PBEsol run on Ba2PbGeO6 (No. 4) (remark: doubtful) finished: orientationally averaged effective hole mass (harmonic average) = 3.949 m0
mTASK run on ZnMoN2 (P63/mmc) finished: orientationally averaged effective hole mass (harmonic average) = 0.757 m0